r2SCAN run on Sn₄CrC₅ in No. 156 finished: reflectivity at 589 nm = 29.73 %, index of refraction n for 589 nm light = 3.285, extinction coefficient κ (λ = 589 nm) = 0.581, index of refraction n for 193 nm light = 2.306, extinction coefficient κ (λ = 193 nm) = 2.159
PBEsol run on ordered Rb₂Cd₀.₅Zn₀.₅Sn in No. 12 finished: calculated band gap = 0.28 eV
PBEsol run on TlNa₂PSe₄ in No. 121 finished: E_f = -0.56 eV/atom
PBEsol run on WMnAg₂O₆ in No. 146 finished: maximum local spin moment = 2.669 μ_B, median ħω of optical transitions = 3.582 eV